First-principles data

According to HSE06, an As dangling bond (backed by one As, one Ga and one In) near the interface of Al2O3 on As-terminated In0.5Ga0.5As(001) (0.9 Å into the In0.5Ga0.5As from interface 1, the upper As-terminated (001) face of In0.5Ga0.5As against Al2O3) (remark: one site in one model; shallow levels aren't counted; the carrier is trapped on other atoms nearby) has a charge state with minimum formation energy at the In₀.₅Ga₀.₅As VBM of 0.00 e and a stable charge state at the CBM of In₀.₅Ga₀.₅As of -1 e.